F (C2/m)
functional: r2SCAN+D3(BJ)
remark: doubtful
atomic volume: 14 Å³ per atom

V3CN2 (#71)
functional: PBEsol
Debye temperature ΘD from the average sound velocity: 883.8 K

ordered In0.5Sc0.5BN2 (#121), on the lattice of InGaB2N4
functional: r2SCAN
ε(0): 17

GaPSiTe (#156)
functional: PET-OMat-S+D3(BJ) (machine-learned potential)
remark: without LO-TO splitting
highest phonon wavenumber at q = 0 (without LO–TO splitting): 437 1/cm

GaSc3N (#221)
functional: SevenNet-0 (machine-learned potential)
longitudinal wave velocity of the polycrystalline aggregate: 6.639 km s⁻¹
vt (polycrystal): 3.613 km s⁻¹
Debye temperature ΘD from the average sound velocity: 465.2 K

Ni2Co (#69)
functional: PBEsol+DMFT
highest long-lived on-site d-electron moment in the paramagnetic (PM) phase: 1.113 μ_B
max. d-shell μ_inst: 1.697 μ_B
mass enhancement m*/m: 2.487

Nb4MoN5 (Amm2)
functional: r2SCAN
room-temperature resistivity: 27 μΩ·cm

TaRhNi (P63/mmc)
functional: r2SCAN
ab-plane electron-phonon resistivity at 300 K: 23.35 μΩ·cm
phonon resistivity ρph parallel to c at T = 300 K: 27.37 μΩ·cm
λe-ph: 0.141
mean free path of electrons at 300 K: 13.25 nm

NbTi2Zr3N6 (#12)
functional: r2SCAN
atomic volume: 11 Å³ per atom

Cu2MgCa3 (#123), +1% biaxial strain in the (100) plane
functional: PET-OMat-S (machine-learned potential)
atomic volume: 26 Å³ per atom

CoMnBaP2 (#119)
functional: r2SCAN+rVV10
remark: doubtful: the cells may be in different spin or electronic states, so their differences needn't come from the stated change
near-Fermi-level density of states (DOS, window half-width ≈ 0.4 eV): 0.583 states/eV per atom

GaV4C2P (#187)
functional: HSE06
calculated electronic band gap: 0.0 eV

ordered Ba0.5Ca0.5O (#194)
functional: MACE-MPA-0+D3(BJ) (machine-learned potential)
incompressibility: 86 GPa

Hf2Pb3O7 (#139)
functional: revPBE0
remark: without LO-TO splitting
highest phonon wavenumber at q = 0 (without LO–TO splitting): 711 1/cm

In4P3Sb (P-43m)
functional: GFN1-xTB (tight binding)
incompressibility: 62 GPa

Al4S4TeSe (Imm2)
functional: HSE06
calculated electronic band gap: 3.5 eV

LaNa2Ba (#123)
functional: LDA
remark: doubtful
mean carrier speed at the Fermi energy: 2.576 10⁵ m/s

SrBa2SeO6 (#225)
functional: r2SCAN+D4
atomic volume: 15 Å³ per atom

Ni2IrRuSi8 (#123)
functional: r2SCAN
calculated density: 6.280 g cm⁻³
nearest-neighbor distance averaged over all atoms: 2.362 Å
cell length a: 5.497 Å
lattice parameter c: 5.559 Å
average of the 8 shortest interatomic distances from the Ir site: 2.446 Å

PbCaSe2 (#166)
functional: PET-MAD-S 1.6 (machine-learned potential)
formation energy: -1.5 eV atom⁻¹

Cu4AgTi (#216), +1.5% shear strain between [001] and [110]
functional: EAM (force field)
softest optical mode frequency at q = 0 (negative if unstable): 55.09 1/cm

Ga5AlP2As4 (R3)
functional: GAM
remark: without LO-TO splitting
highest phonon wavenumber at q = 0 (without LO–TO splitting): 377 1/cm

ZnYNS (#166)
functional: PET-OMat-S+D3(BJ) (machine-learned potential)
formation energy: -1.0 eV atom⁻¹

AlGa6As7 (#160)
functional: r2SCAN+D4
remark: doubtful: it includes the strain energy of another functional's geometry
formation energy: -0.5 eV atom⁻¹